MoMnN<sub>2</sub> in Pbcm, (0 2 1) surface plane by r2SCAN (remark: perhaps lowered by a distortion) => surface energy γ 2.21 J/m2